- magnesium nitride chloride (Mg₂NCl) [No. 166]: evGW0 theoretical energy band gap 4.58 eV